thortveitite-type magnesium diarsenate (C2/m) was studied in r²SCAN, where its calculated Kane energy of the transition across the least direct gap equals 2.07 eV.
Within r²SCAN, KGeSiH (P63mc) is found to have a calculated Kane energy of the transition across the least direct gap of 13.64 eV and a calculated height of the onset of absorption above the band gap of 0.19 eV.